Simulation summary

formula; system; theory; remark; total electron-impact ionization cross section at 50 eV [Å²]; total electron-impact ionization cross section at 70 eV [Å²]; total electron-impact ionization cross section at 100 eV [Å²]; total electron-impact ionization cross section at 200 eV [Å²]; total electron-impact ionization cross section at 500 eV [Å²]; total electron-impact ionization cross section at 1000 eV [Å²]
gaseous Ca(allyl); name: (allyl)calcium; binary-encounter-Bethe (BEB) theory on Hartree-Fock orbitals with an ωB97M-V threshold; not checked against measurements; 12.7; 12.3; 11.3; 8.32; 4.64; 2.76
gaseous Ru(CO)3(N2); name: tricarbonyl(dinitrogen)ruthenium; binary-encounter-Bethe (BEB) theory on Hartree-Fock orbitals with an ωB97M-V threshold; "not checked against measurements; Hartree-Fock's electronic state may differ from DFT's"; 13.8; 15.4; 15.7; 13.4; 8.35; 5.19
gaseous MgBr; name: magnesium monobromide; binary-encounter-Bethe (BEB) theory on Hartree-Fock orbitals with an ωB97M-V threshold; not checked against measurements; 7.92; 7.59; 6.80; 4.81; 2.59; 1.52
gaseous In(allyl)Me; name: (allyl)(methyl)indium; binary-encounter-Bethe (BEB) theory on Hartree-Fock orbitals with an ωB97M-V threshold; not checked against measurements; 14.5; 15.1; 14.6; 11.6; 6.87; 4.20
gaseous V(OH)2; name: dihydroxovanadium; binary-encounter-Bethe (BEB) theory on Hartree-Fock orbitals with an ωB97M-V threshold; "not checked against measurements; Hartree-Fock's electronic state may differ from DFT's"; 6.36; 7.03; 7.20; 6.24; 3.95; 2.48
gaseous SnMe(NMe2)2; name: bis(dimethylamido)(methyl)tin; binary-encounter-Bethe (BEB) theory on Hartree-Fock orbitals with an ωB97M-V threshold; "not checked against measurements; its ionization threshold is unsure"; 21.4; 22.6; 21.8; 17.1; 9.93; 5.99
gaseous Mo(CO)4(PMe3); name: tetracarbonyl(trimethylphosphine)molybdenum; binary-encounter-Bethe (BEB) theory on Hartree-Fock orbitals with an ωB97M-V threshold; "not checked against measurements; Hartree-Fock's electronic state may differ from DFT's"; 25.7; 27.8; 27.5; 22.5; 13.5; 8.27
gaseous MoCp(OMe)2; name: (cyclopentadienyl)dimethoxomolybdenum; binary-encounter-Bethe (BEB) theory on Hartree-Fock orbitals with an ωB97M-V threshold; "not checked against measurements; its ionization threshold is unsure; Hartree-Fock's electronic state may differ from DFT's"; 22.4; 24.1; 23.8; 19.3; 11.5; 7.03
gaseous Mo(CO)5(PH3); name: pentacarbonyl(phosphine)molybdenum; binary-encounter-Bethe (BEB) theory on Hartree-Fock orbitals with an ωB97M-V threshold; "not checked against measurements; Hartree-Fock's electronic state may differ from DFT's"; 20.6; 22.5; 22.5; 18.6; 11.4; 7.00
gaseous Ta(NEtMe); name: (ethylmethylamido)tantalum; binary-encounter-Bethe (BEB) theory on Hartree-Fock orbitals with an ωB97M-V threshold; "not checked against measurements; its ionization threshold is unsure; Hartree-Fock's electronic state may differ from DFT's"; 16.1; 16.6; 15.8; 12.2; 7.09; 4.28
gaseous HfCp; name: (cyclopentadienyl)hafnium; binary-encounter-Bethe (BEB) theory on Hartree-Fock orbitals with an ωB97M-V threshold; "not checked against measurements; its ionization threshold is unsure; Hartree-Fock's electronic state may differ from DFT's"; 16.5; 16.6; 15.7; 12.0; 6.91; 4.16
gaseous RuBr(CO)4; name: bromotetracarbonylruthenium; binary-encounter-Bethe (BEB) theory on Hartree-Fock orbitals with an ωB97M-V threshold; "not checked against measurements; Hartree-Fock's electronic state may differ from DFT's"; 16.4; 18.0; 18.1; 15.1; 9.30; 5.75
gaseous Rh(Me-amd)(C2H4)2; name: (N,N'-dimethylacetamidinato)bis(ethylene)rhodium; binary-encounter-Bethe (BEB) theory on Hartree-Fock orbitals with an ωB97M-V threshold; "not checked against measurements; Hartree-Fock's electronic state may differ from DFT's"; 28.6; 30.5; 29.9; 24.1; 14.3; 8.70
gaseous LaCl; name: lanthanum monochloride; binary-encounter-Bethe (BEB) theory on Hartree-Fock orbitals with an ωB97M-V threshold; "not checked against measurements; its ionization threshold is unsure; Hartree-Fock's electronic state may differ from DFT's; a ground state's spin is unsure; spin-contaminated"; 11.4; 10.9; 9.90; 7.17; 3.95; 2.33
gaseous Cu(acac)(CNMe); name: (acetylacetonato)(methyl isocyanide)copper; binary-encounter-Bethe (BEB) theory on Hartree-Fock orbitals with an ωB97M-V threshold; "not checked against measurements; its ionization threshold is unsure; Hartree-Fock's electronic state may differ from DFT's"; 19.9; 22.0; 22.4; 19.3; 12.2; 7.68
gaseous InEt(hmds); name: (bis(trimethylsilyl)amido)(ethyl)indium; binary-encounter-Bethe (BEB) theory on Hartree-Fock orbitals with an ωB97M-V threshold; not checked against measurements; 33.0; 34.8; 33.7; 26.6; 15.6; 9.46
gaseous GaMe(NEt2); name: (diethylamido)(methyl)gallium; binary-encounter-Bethe (BEB) theory on Hartree-Fock orbitals with an ωB97M-V threshold; not checked against measurements; 17.9; 19.0; 18.5; 14.8; 8.86; 5.45
gaseous HfCp2(NH2); name: amidobis(cyclopentadienyl)hafnium; binary-encounter-Bethe (BEB) theory on Hartree-Fock orbitals with an ωB97M-V threshold; "not checked against measurements; Hartree-Fock's electronic state may differ from DFT's"; 28.1; 29.4; 28.4; 22.3; 13.0; 7.87
gaseous InMe(PH3); name: methyl(phosphine)indium; binary-encounter-Bethe (BEB) theory on Hartree-Fock orbitals with an ωB97M-V threshold; not checked against measurements; 12.5; 12.7; 12.0; 9.30; 5.43; 3.30
gaseous CrCp; name: (cyclopentadienyl)chromium; binary-encounter-Bethe (BEB) theory on Hartree-Fock orbitals with an ωB97M-V threshold; "not checked against measurements; Hartree-Fock's electronic state may differ from DFT's"; 13.7; 14.3; 13.9; 11.1; 6.61; 4.04
gaseous Mg(NMe2); name: (dimethylamido)magnesium; binary-encounter-Bethe (BEB) theory on Hartree-Fock orbitals with an ωB97M-V threshold; not checked against measurements; 11.3; 11.5; 10.9; 8.31; 4.74; 2.84
gaseous W(NH3); name: amminetungsten; binary-encounter-Bethe (BEB) theory on Hartree-Fock orbitals with an ωB97M-V threshold; "not checked against measurements; Hartree-Fock's electronic state may differ from DFT's"; 10.5; 10.3; 9.59; 7.25; 4.14; 2.49
gaseous MoCp(OH)2; name: (cyclopentadienyl)dihydroxomolybdenum; binary-encounter-Bethe (BEB) theory on Hartree-Fock orbitals with an ωB97M-V threshold; "not checked against measurements; Hartree-Fock's electronic state may differ from DFT's; a ground state's spin is unsure"; 17.5; 18.9; 18.7; 15.2; 9.14; 5.59
gaseous Ru(allyl)(CO)3; name: (allyl)tricarbonylruthenium; binary-encounter-Bethe (BEB) theory on Hartree-Fock orbitals with an ωB97M-V threshold; "not checked against measurements; Hartree-Fock's electronic state may differ from DFT's"; 17.5; 19.2; 19.4; 16.2; 9.89; 6.10
gaseous Mg(allyl)2; name: bis(allyl)magnesium; binary-encounter-Bethe (BEB) theory on Hartree-Fock orbitals with an ωB97M-V threshold; not checked against measurements; 17.4; 18.0; 17.1; 13.2; 7.59; 4.56
gaseous InMe2(NHtBu); name: (tert-butylamido)dimethylindium; binary-encounter-Bethe (BEB) theory on Hartree-Fock orbitals with an ωB97M-V threshold; not checked against measurements; 21.8; 23.2; 22.7; 18.2; 10.8; 6.59
gaseous RuCp(CO); name: carbonyl(cyclopentadienyl)ruthenium; binary-encounter-Bethe (BEB) theory on Hartree-Fock orbitals with an ωB97M-V threshold; "not checked against measurements; Hartree-Fock's electronic state may differ from DFT's"; 17.6; 18.8; 18.5; 15.1; 9.02; 5.52
gaseous Ni(EtCp); name: (ethylcyclopentadienyl)nickel; binary-encounter-Bethe (BEB) theory on Hartree-Fock orbitals with an ωB97M-V threshold; "not checked against measurements; Hartree-Fock's electronic state may differ from DFT's"; 17.6; 19.0; 18.9; 15.8; 9.80; 6.10
gaseous TaMe3; name: trimethyltantalum; binary-encounter-Bethe (BEB) theory on Hartree-Fock orbitals with an ωB97M-V threshold; "not checked against measurements; Hartree-Fock's electronic state may differ from DFT's; a ground state's spin is unsure; spin-contaminated"; 15.0; 15.4; 14.7; 11.3; 6.50; 3.91
gaseous Bi(NH2); name: amidobismuth; binary-encounter-Bethe (BEB) theory on Hartree-Fock orbitals with an ωB97M-V threshold; not checked against measurements; 7.73; 7.66; 7.08; 5.25; 2.94; 1.74
gaseous Rh(cod); name: (1,5-cyclooctadiene)rhodium; binary-encounter-Bethe (BEB) theory on Hartree-Fock orbitals with an ωB97M-V threshold; "not checked against measurements; Hartree-Fock's electronic state may differ from DFT's"; 25.0; 26.3; 25.6; 20.4; 12.0; 7.32
gaseous TiCp(NH2)2; name: diamido(cyclopentadienyl)titanium; binary-encounter-Bethe (BEB) theory on Hartree-Fock orbitals with an ωB97M-V threshold; "not checked against measurements; Hartree-Fock's electronic state may differ from DFT's"; 20.3; 21.2; 20.5; 16.2; 9.53; 5.78